Simulation summary

formula; space group; method; R at λ = 450 nm [%]; R at λ = 550 nm [%]; R at λ = 633 nm [%]; R at λ = 650 nm [%]
SrPtCuAl5; Imm2; r2SCAN meta-GGA; 61; 57; 56; 55